First-principles data

crystal & method & shortest bond from adsorbate Zr to surface Al [Å] & shortest bond from adsorbate Zr to surface Zr [Å] & shortest bond from adsorbate N to surface Al [Å] & Zr-C bond length within the adsorbate [Å] & longest Zr-N bond length within the adsorbate [Å] & longest C-N bond length within the adsorbate [Å] \\
\hline
Zr(N(CH3)2)3 adsorbed on Al-terminated D023-ZrAl3(110) & rev-vdW-DF2 & 3.02 & 3.09 & 2.03 & 2.78 & 2.25 & 1.48 \\